First-principles data

crystal, space group, system, functional, remark, result, experimental value
Pb3NbZr2O9, Cmmm, at 12 GPa, r²SCAN, doubtful, DOS near E_F (about ±0.4 eV) 0.246 states/eV per atom, -
C5Si7, Cm, -, GGA-PBE, -, DOS near E_F (about ±0.4 eV) 0.094 states/eV per atom, -
hafnium niobium oxide (HfNbO₄), No. 88, -, GGA-PBEsol, doubtful, DOS near E_F (about ±0.4 eV) 0.618 states/eV per atom, -
η-Fe₅Si₃, -, -1% biaxial strain in the (0001) plane, GGA-PBE, -, DOS near E_F (about ±0.4 eV) 0.856 states/eV per atom; spin polarization near E_F -43.95 %; largest single-site spin moment (m_max) 1.816 Bohr magnetons; total energy per atom referenced to zero strain 2.597 meV atom⁻¹; ⟨σ_∥⟩ (tension positive) -4.030 GPa, "unstrained Fe5Si3 (Mn5Si3 type, P63/mcm): ordered moment = 1.55 μB (for Fe, other of two inequivalent Fe sites)"
Mn-Fe-Pt-Ni compound MnFe₂Pt₃Ni₆, No. 25, -, LAK, -, DOS near E_F (about ±0.4 eV) 0.422 states/eV per atom; spin polarization near E_F -36.47 %; largest single-site spin moment (m_max) 3.838 Bohr magnetons, -
lead zirconium niobium oxide (Pb₃ZrNb₂O₉), No. 65, on the lattice of Pb3ZrTi2O9, DFT-LDA, -, DOS near E_F (about ±0.4 eV) 0.307 states/eV per atom, -
Hf3Zr3Al6C10, P-3m1, -, r²SCAN, -, DOS near E_F (about ±0.4 eV) 0.082 states/eV per atom, -
Au4Ag5Sb3, P3m1, -, vdW-DF-cx, -, DOS near E_F (about ±0.4 eV) 0.276 states/eV per atom, -
Mn₆Fe₃GeSi₂, No. 164, -, GGA-PBEsol, doubtful, DOS near E_F (about ±0.4 eV) 0.977 states/eV per atom, -
GeBi3GaTe7, P3m1, -, rev-vdW-DF2, -, DOS near E_F (about ±0.4 eV) 0.254 states/eV per atom, -
VAl5, R-3c, +2% biaxial strain in the (0001) plane, GGA-PBEsol, -, DOS near E_F (about ±0.4 eV) 0.377 states/eV per atom, -
ordered Ta₀.₅Nb₀.₅Si₂, No. 3, +2.25% shear strain between [001] and [100], GGA-PBEsol, -, DOS near E_F (about ±0.4 eV) 0.307 states/eV per atom; total energy per atom referenced to zero strain 3.286 meV atom⁻¹; shear stress τ 3.237 GPa, -
NiCr2Se4, Fd-3m, -, TPSS, doubtful, DOS near E_F (about ±0.4 eV) 0.537 states/eV per atom; spin polarization near E_F 60.85 %; largest single-site spin moment (m_max) 2.782 Bohr magnetons, -
HfZr2Ni3, Amm2, +2.4% uniaxial strain along [100], GGA-PBEsol, -, DOS near E_F (about ±0.4 eV) 0.790 states/eV per atom, -
gold copper oxide (AuCu₃O₈), No. 38, -, r²SCAN+rVV10, -, DOS near E_F (about ±0.4 eV) 0.491 states/eV per atom, -
tungsten titanium vanadium oxide (WTi₂VO₈), No. 21, +1.2% uniaxial strain along [010], GGA-PBEsol, -, DOS near E_F (about ±0.4 eV) 0.506 states/eV per atom; spin polarization near E_F 45.42 %; largest single-site spin moment (m_max) 1.664 Bohr magnetons; total energy per atom referenced to zero strain 0.099 meV atom⁻¹; uniaxial stress (tension positive) 0.286 GPa, -
gold silver indium antimonide (AuAg₉InSb), No. 6, -, vdW-DF-cx, -, DOS near E_F (about ±0.4 eV) 0.265 states/eV per atom, -
IrCo, R-3m, -, GGA-PBE, -, DOS near E_F (about ±0.4 eV) 1.304 states/eV per atom; largest single-site spin moment (m_max) 1.590 Bohr magnetons, -
C36 Laves phase Co₂Nb, -, at 5 GPa, DFT-LDA, -, DOS near E_F (about ±0.4 eV) 1.473 states/eV per atom, -
Fe3Au3O8, R32, -1% biaxial strain in the (0001) plane, GGA-PBE, -, DOS near E_F (about ±0.4 eV) 0.581 states/eV per atom; spin polarization near E_F -57.82 %; largest single-site spin moment (m_max) 2.447 Bohr magnetons; total energy per atom referenced to zero strain 1.099 meV atom⁻¹; ⟨σ_∥⟩ (tension positive) -1.391 GPa, -
Co-Ni-Al compound CoNi₃Al₈, No. 123, -, GGA-PBE, -, DOS near E_F (about ±0.4 eV) 0.491 states/eV per atom, -
SbGa₄AlN₆, No. 156, on the lattice of YGa4AlN6, r²SCAN, doubtful, DOS near E_F (about ±0.4 eV) 0.179 states/eV per atom, -
Ta2NbC3, P-6m2, "-3% uniaxial strain along [0001], other dimensions held", optB88-vdW, -, DOS near E_F (about ±0.4 eV) 0.408 states/eV per atom, -
tungsten vanadium oxide (WVO₄), No. 31, -, GGA-PBE, -, DOS near E_F (about ±0.4 eV) 0.440 states/eV per atom; spin polarization near E_F 37.20 %; largest single-site spin moment (m_max) 1.540 Bohr magnetons, -